Calculated properties

formula; system; method; remark; mean static relative permittivity; zero-frequency relative permittivity along a; b-axis static k value; static permittivity parallel to the c axis
Zn/W co-substituted rutile TiO2 (1 Zn and 1 W per 8 f.u., each replacing one Ti); clamped single-domain crystal at 0 K, lowest-energy atomic arrangement found, optimized at zero stress, space group Cm, referred to ideal rutile axes a ≤ b; DFT-LDA; "the same calculation in r2SCAN+rVV10 missed its lab check; functionals give different space groups; the cell is polar, so this may be a frozen ferroelectric's response; undoped rutile TiO2 comes out much too soft"; 112; 130; 130; 76.3